{"compound": "ordered Al1.5In0.5CO", "space_group": "P3m1, trigonal", "method": "DFT-PBE", "remark": "doubtful: it includes the strain energy of another functional's geometry", "formation energy per atom [eV per atom]": -0.84}
{"compound": "Al2 Ga1 In3 S6", "system": "two-dimensional structure", "method": "SevenNet-l3i5 (machine-learned potential)", "formation energy per atom [eV per atom]": -0.65}
{"compound": "Al3 As1 In3 P3 Sb2", "space_group": "P31m, trigonal", "method": "MACE-MPA-0+D3(BJ) (machine-learned potential)", "formation energy per atom [eV per atom]": -0.17}
{"compound": "PdCu7", "space_group": "Pmmm", "method": "DFT (LDA)", "formation energy per atom [eV per atom]": -0.03}
{"compound": "Na3 S4 Se2 Y3", "space_group": "P-1, triclinic", "method": "TPSS", "remark": "doubtful: it includes the strain energy of another functional's geometry", "formation energy per atom [eV per atom]": -1.91}
{"compound": "ordered MoAs1.5P0.5", "space_group": "Cm, monoclinic", "method": "DFT-PBEsol", "formation energy per atom [eV per atom]": -0.39}
{"compound": "C7 Nb1 Ta6", "space_group": "R-3m, rhombohedral", "method": "DFT (r2SCAN)", "formation energy per atom [eV per atom]": -0.72}
{"compound": "ordered W0.5Mo0.5InAs", "space_group": "C2/m, monoclinic", "method": "optB86b-vdW", "remark": "doubtful: it includes the strain energy of another functional's geometry", "formation energy per atom [eV per atom]": 0.26}